Simulation summary

SiH3SiH2SiH2 adsorbed on Si-terminated CoSi2(111) precovered with 3.4 acac per nm², 1.49 nm² cell, acac: acetylacetonate by rev-vdW-DF2 (remark: the surface itself rearranges; the layer has a lower arrangement that the search missed) → Bader net charge Q_ads -0.25 e, Δφ on adsorption 0.20 eV, highest harmonic vibrational frequency of the adsorbate 2187 cm^-1
second reaction intermediate of aqueous-phase cleavage of GeH2(SiH3)-SiH3, a SiGe cluster model, at the Ge-Si bond by the F⁻ anion, 6 further explicit waters, etchant at 1 mol/L, direct path with no adduct; at this point: with the bond broken and a new group on the center by ωB97M-V/SMD//B3LYP-D4 → central Ge atomic charge (IAO) 0.67 e, partial charge on the leaving silicon from intrinsic atomic orbital analysis -0.30 e
amorphous In-Ga-Zn-O (In:Ga:Zn = 4:2:3), O atom (neighbours Ga at 1.93 Å (which has 4 O), In at 2.10 Å (3 O), In at 2.10 Å (5 O), Zn at 2.30 Å (5 O); 3.19 Å from the defect) at an O vacancy holding one H (charge 0; as H on metal; the missing O was bonded to 3 In and 1 Zn; nearest metals In at 1.9 Å, In at 2.4 Å, Zn at 2.5 Å, In at 2.6 Å and Zn at 3.6 Å) by LAK on r²SCAN geometries (remark: a learned potential made the glass; it may ionize in a larger cell; this form is never the stable one in HSE06) → N_s↑ − N_s↓ in the atom's PAW sphere 0.006 electrons, p component of the local spin magnetization in the PAW sphere 0.051 electrons
wurtzite aluminum nitride (P6_3mc), zirconium–nitrogen defect pair (Zr(Al)–N(i)), charge -1, spin 1/2, about C1 symmetry, nucleus: Al with 5 N at 1.89 to 1.97 Å, 1.89 Å from the atom with the most spin by hybrid DFT (HSE06) (remark: this charge is never the stable one; the isotropic part lacks core polarization) → a_iso(²⁷Al) -30.8 MHz, ²⁷Al dipolar hyperfine coupling b (A_∥ = a_iso + 2b) 2.26 MHz
otherwise H-covered 4H-SiC(11-20), reaction H(g) + F* → HF(g) (abstraction by a radical) at a surface Si atom, a neighbouring C bears H, 1.07 nm² cell by rev-vdW-DF2//r²SCAN+rVV10 (remark: r2SCAN+rVV10 missed its lab check on barriers; a barrierless path may exist; a lower path may exist) → activation energy from the adsorbed state 1.26 eV, transition-state energy relative to the separated reactants 1.19 eV, reverse barrier from the adsorbed products 1.01 eV, E_a,overall incl. desorption (largest energy increase from any state to a later one) 1.26 eV
gaseous ZnEt(OtBu), name: (tert-butoxo)(ethyl)zinc by G0W0@ωB97X-D3(BJ)//ωB97X-D3(BJ) (remark: not checked against measurements) → E_B of occupied level 14 (numbered from the HOMO, degenerate levels grouped) 16.8 eV, E_B of occupied level 15 (numbered from the HOMO, degenerate levels grouped) 16.9 eV, E_B of occupied level 16 (numbered from the HOMO, degenerate levels grouped) 18.3 eV, E_B of occupied level 17 (numbered from the HOMO, degenerate levels grouped) 20.2 eV, E_B of occupied level 18 (numbered from the HOMO, degenerate levels grouped) 22.3 eV, E_B of occupied level 19 (numbered from the HOMO, degenerate levels grouped) 23.9 eV
diffusion of C along the Σ9 (114)[1-10] symmetric tilt grain boundary of fcc Rh by DFT (r2SCAN) (remark: this method missed its lab check) → interstitial C E_m ∥ [1-10] 0.78 eV, interstitial C E_m ∥ [22-1] 1.90 eV
monoclinic hafnium oxide, carbon–lanthanum defect pair (C(O)–La(Hf)), charge 0, at a 4-fold site of O, C1 symmetry, local vibrational mode: the 2nd highest of 2, an asymmetric Hf-C-Hf stretch by DFT (r2SCAN) (remark: its lab check passed, but had no case like this; may lie within the host's longitudinal optical band) → harmonic vibrational wavenumber 831 cm^-1
reaction Zr(CH3)Cp2Cl* → ZrCp2Cl* + CH3* on Al-terminated D023-ZrAl3(110) by rev-vdW-DF2 (remark: this method missed its lab check; only an estimate, as no saddle converged) → barrier height from the adsorbed reactant to the transition state 0.64 eV
shorted capacitor of wurtzite Al0.67Sc0.33N (0001) on Mo(110) and under Ti-ended TiN(111), 8 cation planes thick, ordered alloy with zigzag chains of the rarer cation, bcc Mo and rock-salt TiN strained to fit the film, abrupt single-domain model by TASK on r²SCAN+rVV10 geometries (remark: not checked against measurements; the top electrode is strained by up to 5.6%) → interface-averaged electron Schottky barrier in the up-polarized state minus that in the down-polarized state 0.44 eV
amorphous ZrF4, top Zr atom (originally bonded to 6 F) carrying 2 CO, 1.39 nm² cell by r²SCAN+rVV10 (remark: one site of one small amorphous model) → Bader net atomic charge (NAC) of Zr 2.86 e, total ligand charge from Bader analysis 0.12 e, Δz of the Zr atom (positive outward) 0.06 angstrom, shortest surface bond of the Zr atom 2.04 angstrom, remaining back-bond count of the Zr atom to the surface 5
orthorhombic (Pca2_1) HfO2(001) ferroelectric capacitor with Ti-terminated TiN(111) electrodes at zero bias, 8 cation planes thick, rock-salt TiN strained to fit the film, abrupt single-domain model, polarization counted from cubic fluorite, with 1/2 O removed and 1/2 N added for each outermost cation at its top interface, polarized toward the top interface by r²SCAN+rVV10 (remark: the same calculation in HSE06 missed its lab check; a band edge is near the Fermi level in r2SCAN+rVV10, so carriers may spill into the film; electrons in the film probably pin an interface's barrier) → E_C − E_F at the interface that the polarisation points away from 1.04 eV, Φ_n (P pointing toward the interface) 0.26 eV, hole SBH at the interface on the tail side of the polarization vector 3.89 eV, hole Schottky barrier height with polarization pointing toward the interface 4.67 eV